Calculated properties

Task: estimate the DFT-PBEsol result for B3 Ga1 P4 (No. 215) (remark: doubtful: the gap is so narrow that the bands may be inverted).
Answer: mean electron effective mass 0.23 electron masses

Q: What does DFT-PBEsol give for SrMgC2O6 (Pmc21)?
A: The mean electron effective mass is 1.42 electron masses.

Q: What does RPBE give for Al1 La1 O6 Y2 (No. 36)?
A: The mean electron effective mass is 0.59 electron masses.

Task: estimate the PW91 result for Ba1 Hf1 O6 Sr1 Ti1 (No. 216).
Answer: mean electron effective mass 0.64 electron masses

Q: What does DFT (LDA) give for SnGe3O8 (C2/m)?
A: The mean electron effective mass is 0.20 electron masses.

Task: estimate the r2SCAN+rVV10 result for Cl6 Cs2 Si1 (No. 225).
Answer: mean electron effective mass 0.65 electron masses

Q: What does DFT-r2SCAN give for AlInGa6Sb8 (F-43m)?
A: The mean electron effective mass is 0.03 electron masses.

Task: estimate the DFT-PBEsol result for N2 O1 Si1 Zr1 (No. 9).
Answer: mean electron effective mass 2.19 electron masses

Q: What does DFT-PBEsol give for Co2 Cu1 Na1 O4 (No. 2) (remark: doubtful: it relaxed to a cell whose proportions differ from the given one's by over 8%)?
A: The mean electron effective mass is 0.85 electron masses.

Q: What does DFT-r2SCAN give for Hf1 O4 Si1 (No. 119)?
A: The mean electron effective mass is 1.48 electron masses.

Task: estimate the PBE+D3 result for S1 Se1 Te2 Zn4 (No. 111).
Answer: mean electron effective mass 0.11 electron masses

Task: estimate the PBE+D3(BJ) result for CdZnCl4 (C2/m).
Answer: mean electron effective mass 0.37 electron masses

Task: estimate the DFT (LDA) result for InGaS3 (C2/m).
Answer: mean electron effective mass 0.10 electron masses

Task: estimate the DFT-r2SCAN result for Al1 Ga1 N8 Sc4 Y2 (No. 1).
Answer: mean electron effective mass 0.33 electron masses

Q: What does DFT-r2SCAN give for Ca1 O3 Ti1 (No. 148) (remark: doubtful)?
A: The mean electron effective mass is 2.84 electron masses.

Task: estimate the DFT-PBE result for Hf1 O10 Sc1 Y3 Zr1 (No. 8).
Answer: mean electron effective mass 0.61 electron masses

Q: What does PBE+D3(BJ) give for Cd2MgZnSn4O12 (R3)?
A: The mean electron effective mass is 0.18 electron masses.

Task: estimate the PBE+D3 result for ordered AlSe0.5S0.5 (No. 186).
Answer: mean electron effective mass 0.49 electron masses

Q: What does DFT (LDA) give for a 2D sheet of Hf2 S6 Zr1 (No. 148) (2 ML)?
A: The mean electron effective mass is 0.42 electron masses.

Task: estimate the PBE+D3(BJ) result for CdCl2 (R-3m).
Answer: mean electron effective mass 0.38 electron masses

Q: What does DFT (LDA) give for a 2D sheet of S1 Se1 W1 (No. 160) (3 ML) (remark: doubtful)?
A: The mean electron effective mass is 0.66 electron masses.

Q: What does PBEsol+D3(BJ) give for Ga3 In3 S2 Se4 (No. 8)?
A: The mean electron effective mass is 0.10 electron masses.

Task: estimate the BLYP result for YInAl10N12 (P-1).
Answer: mean electron effective mass 0.51 electron masses

Q: What does DFT-PBEsol give for tetragonal ZrO2?
A: The mean electron effective mass is 0.76 electron masses.

Task: estimate the DFT (LDA) result for Mo1 Se1 Te1 (No. 186).
Answer: mean electron effective mass 0.51 electron masses

Task: estimate the PBE+D3(BJ) result for a 2D sheet of Ga1 In1 S1 Se1 (No. 160) (3 ML).
Answer: mean electron effective mass 0.17 electron masses

Task: estimate the DFT-r2SCAN result for Al4 In4 N12 Sc1 Y3 (No. 156).
Answer: mean electron effective mass 0.54 electron masses

Q: What does DFT-r2SCAN give for Ag1 Bi2 I8 Li1 (No. 12) (remark: doubtful)?
A: The mean electron effective mass is 0.39 electron masses.

Q: What does PBE+D3 give for a 2D sheet of ordered Sb2Se1.5Te1.5 (No. 12) (number of layers: 1)?
A: The mean electron effective mass is 0.11 electron masses.

Q: What does DFT-PBE give for Cs4NaLiGa2Cl12 (R3m)?
A: The mean electron effective mass is 0.80 electron masses.

Q: What does DFT-PBEsol give for Cd3 Hg1 Te5 Zn1 (No. 1)?
A: The mean electron effective mass is 0.04 electron masses.

Task: estimate the DFT (LDA) result for ordered WS1.5Se0.5 (No. 8) (remark: doubtful).
Answer: mean electron effective mass 0.50 electron masses